First-principles data

Ru2Sr2O7 [I41/amd], Cl substituting for O (next to 4 Sr), 1 of 28 replaced | PBEsol (remark: doubtful) | lattice constant a: 7.377 Å | lattice constant c: 10.42 Å | mean distance from the doped site to its 4 nearest neighbours: 2.605 Å | change in volume per atom: 2.251 %
Sn3La4Sr2O2 [I4/mmm] | PBEsol (remark: without LO-TO splitting) | highest zone-center phonon frequency: 263 cm-1